cubic perovskite sodium niobium oxide by PBE (remark: doubtful: it includes the strain energy of another functional's geometry) → formation energy -2.50 eV atom⁻¹ [measured: NaNbO3 (Pbcm): formation enthalpy = -1315.9 kJ/mol, or -2.7277 eV/atom (298 K)]
tetragonal Nb2TlCsO7 (P4/mmm), under an applied pressure of 2 GPa by PET-OMAD-S (machine-learned potential) → volume per atom 15.0 Å3/atom